Computed values

Au4In4BiSb (space group P-3m1) (1 + 1 superlattice) was studied in revTPSS, where its density of electronic states g(E) within roughly 0.4 eV on either side of the Fermi level equals 0.411 states/eV per atom.
trigonal Ir2In3 (space group P-3m1) was studied in PET-OMAD-S (machine-learned potential), where its atomic volume equals 19.2 Å³ per atom.
tetragonal HfPd (space group P4/nmm) was studied in rSCAN, where its atomic volume equals 18.0 Å³ per atom.
Within r2SCAN meta-GGA, tetragonal Zr2PtCo3Ge4 (space group P-4m2) is found to have an atomic volume of 15.0 Å³ per atom.